Calculated properties

* CsHSe (space group P21/m): PBEsol harmonic average of the effective mass of holes over crystal directions 0.908 m_e